Simulation summary

Q: What does HSE06+D3 give for monoclinic C3BrN [P2_1/m] (under 4 GPa)?
A: The maximum distance from C to its first-shell neighbors is 1.350 Å and the (V − V0)/V0 is -23.57 %.

Q: What does DFT-r2SCAN give for W2Si3C5 [Imm2] (-1.5% uniaxial strain along [010])?
A: The maximum distance from C to its first-shell neighbors is 2.164 Å and the ⟨ε⊥⟩ is 0.425 %.

Task: estimate the HSE06+D3 result for monoclinic C13H10N4O5 [C2] (+1.5% isotropic strain within the (010) plane).
Answer: maximum distance from C to its first-shell neighbors 1.457 Å and ε⊥ (normal to the (010) plane) -0.993 %

Task: estimate the r²SCAN+D3(BJ) result for C18Br6 [Fdd2] (at 4.5 GPa).
Answer: maximum distance from C to its first-shell neighbors 1.382 Å and (V − V0)/V0 -18.19 %

Q: What does r²SCAN+D3(BJ) give for triclinic C3H6N8 [P-1] (+2% isotropic strain within the (001) plane)?
A: The maximum distance from C to its first-shell neighbors is 1.389 Å and the ε⊥ (normal to the (001) plane) is -0.997 %.

Task: estimate the HSE06+D3 result for triclinic C6H16O4P2 [P-1] (under 4 GPa).
Answer: maximum distance from C to its first-shell neighbors 1.095 Å and (V − V0)/V0 -15.06 %